Calculated properties

KMnC3N3 (Fm-3m) / SevenNet-0 (machine-learned potential) / lowest optical phonon at the zone centre (negative if imaginary): -35.33 cm⁻¹
Sr3TiGeO7 (I4mm) / DFT-PBEsol / lowest optical phonon at the zone centre (negative if imaginary): 92.24 cm⁻¹ / mean electronic relative permittivity: 4.838 / long-wavelength refractive index (mean over directions): 2.200 / birefringence (extraordinary less ordinary index): -0.051
Sc5Pt4Sn (P4/mmm) / PET-OMat-S (machine-learned potential) / lowest optical phonon at the zone centre (negative if imaginary): 32.78 cm⁻¹
AgAl2Se4 (P-42m) / MACE-MPA-0 (machine-learned potential) / lowest optical phonon at the zone centre (negative if imaginary): 25.03 cm⁻¹
Nb3Ru4Ti (I4/mmm) / PET-OMat-S (machine-learned potential) / lowest optical phonon at the zone centre (negative if imaginary): 100.5 cm⁻¹
zinc(II) selenide (P63mc) / DFT-r2SCAN / lowest optical phonon at the zone centre (negative if imaginary): 21.48 cm⁻¹
Au2Al2SeTe3 (C2) / SevenNet-0 (machine-learned potential) / lowest optical phonon at the zone centre (negative if imaginary): 13.07 cm⁻¹
Fe3GaZn2 (P4/mmm) / DFT-r2SCAN / lowest optical phonon at the zone centre (negative if imaginary): 115.9 cm⁻¹
LaInS2 (R-3m) / PET-MAD-S 1.6 (machine-learned potential) / lowest optical phonon at the zone centre (negative if imaginary): 33.32 cm⁻¹
Pb2CdSnS4 (P4mm) / DFT-PBEsol / lowest optical phonon at the zone centre (negative if imaginary): -38.31 cm⁻¹
InB2NSb2 (P3m1) / DFT-HSE06 / lowest optical phonon at the zone centre (negative if imaginary): 67.66 cm⁻¹
Rh5CuAl6 (Cmmm) / SevenNet-l3i5 (machine-learned potential) / lowest optical phonon at the zone centre (negative if imaginary): 82.17 cm⁻¹
LaPd6Sb (P4/mmm) / DFT-PBEsol / lowest optical phonon at the zone centre (negative if imaginary): 73.78 cm⁻¹
Pd2Cu2Sn (C2/m) / PET-OMat-S (machine-learned potential) / lowest optical phonon at the zone centre (negative if imaginary): 94.40 cm⁻¹
BaMgAsH (P4/nmm) / DFT-PBEsol / lowest optical phonon at the zone centre (negative if imaginary): 74.72 cm⁻¹ / mean electronic relative permittivity: 7.854 / long-wavelength refractive index (mean over directions): 2.802
W2AuAl (I4/mmm) / DFT-PBEsol / lowest optical phonon at the zone centre (negative if imaginary): 75.40 cm⁻¹
C10H8N2O2Se (P-1) / SevenNet-l3i5+D3(BJ) (machine-learned potential) / lowest optical phonon at the zone centre (negative if imaginary): 41.43 cm⁻¹
HfPdCu (I4mm) / SevenNet-l3i5 (machine-learned potential) / lowest optical phonon at the zone centre (negative if imaginary): 126.4 cm⁻¹
CaCuOS (P4/nmm) / SevenNet-0 (machine-learned potential) / lowest optical phonon at the zone centre (negative if imaginary): -168.0 cm⁻¹
AlB2-type chromium diboride (P6/mmm), under biaxial strain of +1.5% in the (0001) plane / DFT (LDA) / lowest optical phonon at the zone centre (negative if imaginary): 431.4 cm⁻¹
plutonium(III) oxysulfide (P-3m1), [0001] axis strained uniaxially by +0.8% / MACE-MPA-0 (machine-learned potential) / lowest optical phonon at the zone centre (negative if imaginary): 71.31 cm⁻¹
Pd6Te (R-3m) / GFN1-xTB (tight binding) / lowest optical phonon at the zone centre (negative if imaginary): 70.17 cm⁻¹
NiAlSn (I4mm) / SevenNet-0 (machine-learned potential) / lowest optical phonon at the zone centre (negative if imaginary): 36.41 cm⁻¹
Au2CuIn (Pmmn) / DFT-PBEsol / lowest optical phonon at the zone centre (negative if imaginary): 42.61 cm⁻¹